Computed values

bare α-quartz SiO2(0001) reconstructed into surface Si–O–Si bridges, etch step (*O)3SiF + HF(g) → (*O)2SiF2 + *OH (HF breaking the Si-O back bond; once the site has reacted with 1 HF), simulation cell of 1.44 nm² by RPBE//r2SCAN+rVV10 (remark: r2SCAN+rVV10 missed its lab check on barriers) => activation energy Ea with respect to the adsorbed reactant state 1.23 eV, ΔETS vs. isolated reactants 1.17 eV, Ea (reverse) 0.73 eV